Calculated properties

Compound, Space group, System, Theory, Remark, Result, measured
Sr₃PtSe₂, Cmcm, -, r²SCAN+rVV10, -, calculated density 5.85 g cm⁻³; E_hull (compound itself excluded from the hull) 49 meV atom⁻¹; cohesive energy 4.70 eV/atom; electronic density of states at the Fermi level N(EF) 0.08 per eV per atom, -
MgPH, Ama2, -, a search for surface states (r²SCAN), may differ on a face or cut of like energy; a learned potential puts a cut that couldn't be used 0.07 J/m² lower, calculated total extent of surface states into the band gap 0.00 eV; calculated intrusion of filled surface bands into the bulk gap 0.00 eV; calculated extension of empty surface states into the gap from the conduction band edge 0.00 eV, -
Ni2Ir3Pt3, P4/mmm, -, r2SCAN, -, average volume per atom 14 A^3/atom, -
sodium metasilicate, Cmc2₁, -, PBEsol, -, total magnetic moment per atom 0.0 μ_B/atom, -
BaSrRu2Rh2As4, P-4m2, -, r2SCAN, -, calculated density 7.45 g cm⁻³; E_hull (compound itself excluded from the hull) 0 meV atom⁻¹; cohesive energy 4.76 eV/atom; electronic density of states at the Fermi level N(EF) 0.38 per eV per atom, -
Sr₆Pb₁₂(OH)₄S₁₅Br₂, C2/m, -, vdW-DF3-opt2, -, monolayer ionization potential 3.85 eV; vacuum level offset ΔE_vac between the two sides of an isolated layer 0.00 eV; calculated band gap increase from bulk to freestanding monolayer 0.04 eV; net magnetic moment per unit area of a freestanding monolayer 0 μB per nm²; area-normalized exfoliation energy 18.3 meV Å⁻², -
Na7Bi2Nb5O21, R3, -, r2SCAN, -, calculated density 5.36 g cm⁻³; E_hull (compound itself excluded from the hull) 24 meV atom⁻¹; cohesive energy 5.27 eV/atom, -
In₃₂Sn₂Bi₃₀O, Pm, -, r²SCAN+rVV10, -, bulk modulus 35 GPa, -
BaSnSi5N8, Pmn21, -, HSE06, -, "calculated smallest direct band-gap energy Eg,dir 3.65 eV; bandgap calculated with spin–orbit coupling (SOC) 3.29 eV; calculated density 4.53 g cm⁻³; E_hull (compound itself excluded from the hull) 52 meV atom⁻¹", -
Ba3Ru2O7, I4/mmm, neutral O vacancy, r2SCAN, -, change in net spin moment caused by a single vacancy 1.28 μ_B, -
Ca₂Ta₄C₅, P3̄m1, -, r2SCAN, -, calculated energy gap 0.0 eV, -
B8 magnesium telluride, -, -, r²SCAN+rVV10, -, calculated density 4.85 g cm⁻³; E_hull (compound itself excluded from the hull) 23 meV atom⁻¹; cohesive energy 3.17 eV/atom, "MgTe (phase not stated): cohesive energy = 571 kJ/mol (heats of formation); MgTe (wurtzite, P63mc): density = 3.85 g/cm³"
Ho₂Ni₁₂As₇, P6̄, "(123̄1) face, nonmagnetic calculation", r2SCAN, -, surface energy γ 1.3 J m⁻², -
MnHfN, P2₁/m, -, r2SCAN, -, largest local moment 3.23 μ_B; magnetisation μ0M 0.00 T; absolute DOS spin polarization at EF 0.00 %; min(E_non-FM) − EFM -10 meV per magnetic atom, -
CrTa₂O₈, Pnma, -, HSE06, -, calculated energy gap 2.8 eV, -
Ba₂Ag₂O₅, Pbam, (010) face, r2SCAN, -, surface energy γ 0.7 J m⁻², -